DFT results

Formula	Symmetry	System	Functional	Remark	Result
In(SeO3)(OH)	P-1	-	r2SCAN with HSE06 band edges	-	p-type doping limit above the VBM 1.67 eV; n-type pinning energy below the conduction band minimum 1.28 eV
Ge₄SeS₃ (1̄12)	#2	terminated by 2 S over Se, from the bulk band edges	r2SCAN+rVV10	-	E_vac − E_CBM 4.16 eV
diamond-cubic silicon	-	diffusion of Si-site Sb via Si vacancies, q=-1	r2SCAN	-	migration barrier for 3D diffusion 1.21 eV
alpha-quartz SiO2	P3221	C on O's site next to interstitial K	r2SCAN	C_O–K_i(+2) may not be converged	pair binding energy (energy released on pairing) for C_O• + Kᵢ• ⇌ (C_O-Kᵢ)•• 0.25 eV
LaZrNi₂Ge₂ (101̄1)	#164	terminated by Zr over Ni	r2SCAN	-	work function 3.08 eV
InCr₃VTe₈ (0001)	#160	terminated by V over 3 Te	r2SCAN+rVV10	-	work function 5.07 eV
Ca₂ZrO₄	#55	-	r2SCAN	-	Zr–O nearest-neighbor distance 2.07 Å; Ca–O nearest-neighbor distance 2.35 Å
C17H15IN2O	C2	-	r2SCAN+rVV10	-	E_above_hull 203 meV per atom; cohesive energy Ec 5.06 eV atom⁻¹; crystal density 1.76 g/cc; E_form (SOC) -0.064 eV atom⁻¹